Simulation summary

chromium diphosphide [C2/m], r2SCAN-optimized geometry with lattice parameters b < c < a by r²SCAN → ρ_0λ from the directionally averaged conductivity in the constant-mean-free-path approximation 36.6 ×10⁻¹⁶ Ω m²
Ni3Bi2Se2 [C2/m], r2SCAN structure, axes c < b < a by r2SCAN+SOC → ρ_0λ from the directionally averaged conductivity in the constant-mean-free-path approximation 24.5 ×10⁻¹⁶ Ω m²
Rh3Nb [Pm-3m] by PBEsol (remark: not checked against measurements) → ρ₀ × λ, isotropic constant electron mean free path 9.19 ×10⁻¹⁶ Ω m²
PdTeI [P42/mmc], DFT-r2SCAN optimised crystal structure by HSE06 (remark: without dispersion, so weakly bound layers or chains may lie too far apart) → ρλ along the a axis at constant λ 358 ×10⁻¹⁶ Ω m², product of bulk resistivity and electron mean free path for current along c, with constant mean free path 10.2 ×10⁻¹⁶ Ω m², ρ_0λ from the directionally averaged conductivity in the constant-mean-free-path approximation 29.1 ×10⁻¹⁶ Ω m²
β′-ZnAg by LAK (remark: not checked against measurements) → ρ₀ × λ, isotropic constant electron mean free path 8.22 ×10⁻¹⁶ Ω m²
RhNbP [Pnma], r²SCAN geometry, b < a < c setting by LAK → ρλ along the a axis at constant λ 18.3 ×10⁻¹⁶ Ω m², ρλ along the b axis at constant λ 13.9 ×10⁻¹⁶ Ω m², product of bulk resistivity and electron mean free path for current along c, with constant mean free path 17.9 ×10⁻¹⁶ Ω m², ρ_0λ from the directionally averaged conductivity in the constant-mean-free-path approximation 16.4 ×10⁻¹⁶ Ω m²
Al3CuLa [I4mm], DFT-r2SCAN optimised crystal structure by HSE06 → ρλ along the a axis at constant λ 18.7 ×10⁻¹⁶ Ω m², product of bulk resistivity and electron mean free path for current along c, with constant mean free path 24.2 ×10⁻¹⁶ Ω m², ρ_0λ from the directionally averaged conductivity in the constant-mean-free-path approximation 20.2 ×10⁻¹⁶ Ω m²
NiBe [Pm-3m] by LAK (remark: not checked against measurements; the lattice has imaginary phonons at 295 K in one or more functionals) → ρ₀ × λ, isotropic constant electron mean free path 8.64 ×10⁻¹⁶ Ω m²
LuCoGe2 [Cmcm], r2SCAN structure, axes a < c < b by PBEsol → ρλ along the a axis at constant λ 11.0 ×10⁻¹⁶ Ω m², ρλ along the b axis at constant λ 35.4 ×10⁻¹⁶ Ω m², product of bulk resistivity and electron mean free path for current along c, with constant mean free path 8.61 ×10⁻¹⁶ Ω m², ρ_0λ from the directionally averaged conductivity in the constant-mean-free-path approximation 12.7 ×10⁻¹⁶ Ω m²
NaTl-type CdLi, DFT-r2SCAN optimised crystal structure by LAK → ρ₀ × λ, isotropic constant electron mean free path 10.0 ×10⁻¹⁶ Ω m²
In2IrLi [Fm-3m], DFT-r2SCAN optimised crystal structure by r²SCAN → ρ₀ × λ, isotropic constant electron mean free path 9.75 ×10⁻¹⁶ Ω m²
copper diselenide [Pnnm], relaxed using the r2SCAN functional, c the shortest axis and b the longest by HSE06 → ρλ along the a axis at constant λ 11.1 ×10⁻¹⁶ Ω m², ρλ along the b axis at constant λ 16.3 ×10⁻¹⁶ Ω m², product of bulk resistivity and electron mean free path for current along c, with constant mean free path 14.3 ×10⁻¹⁶ Ω m², ρ_0λ from the directionally averaged conductivity in the constant-mean-free-path approximation 13.6 ×10⁻¹⁶ Ω m²
Pt5SiSb [P4/mmm], r2SCAN structure by r2SCAN+SOC → ρλ along the a axis at constant λ 22.3 ×10⁻¹⁶ Ω m², product of bulk resistivity and electron mean free path for current along c, with constant mean free path 11.6 ×10⁻¹⁶ Ω m², ρ_0λ from the directionally averaged conductivity in the constant-mean-free-path approximation 17.0 ×10⁻¹⁶ Ω m²
IrAl3 [P63/mmc], DFT-r2SCAN optimised crystal structure by LAK → ρλ along the a axis at constant λ 34.6 ×10⁻¹⁶ Ω m², product of bulk resistivity and electron mean free path for current along c, with constant mean free path 19.7 ×10⁻¹⁶ Ω m², ρ_0λ from the directionally averaged conductivity in the constant-mean-free-path approximation 27.6 ×10⁻¹⁶ Ω m²
Rh2Si [Pnma], r²SCAN geometry, b < a < c setting by r²SCAN → ρλ along the a axis at constant λ 15.5 ×10⁻¹⁶ Ω m², ρλ along the b axis at constant λ 15.9 ×10⁻¹⁶ Ω m², product of bulk resistivity and electron mean free path for current along c, with constant mean free path 11.4 ×10⁻¹⁶ Ω m², ρ_0λ from the directionally averaged conductivity in the constant-mean-free-path approximation 13.9 ×10⁻¹⁶ Ω m²
CaCu5-type Cu5La, DFT-r2SCAN optimised crystal structure by PBEsol → ρλ along the a axis at constant λ 13.5 ×10⁻¹⁶ Ω m², product of bulk resistivity and electron mean free path for current along c, with constant mean free path 6.75 ×10⁻¹⁶ Ω m², ρ_0λ from the directionally averaged conductivity in the constant-mean-free-path approximation 10.1 ×10⁻¹⁶ Ω m²